bare Mo(110), surface Mo atom (bonded to 10 Mo, and to C of the adsorbate; level with the adsorbate-free surface's top heavy atom; one of 3 alike) beside reacted AlMe2(OiPr) (split into C4H10AlO (on Mo) and CH3 (on Mo)), coverage 0.89 per nm² by r2SCAN+rVV10 (remark: other products may be lower) => shortest Mo–Mo bond 2.67 Å, longest Mo–Mo bond length 3.15 Å, length of the Mo-C bond to the adsorbed species 2.42 Å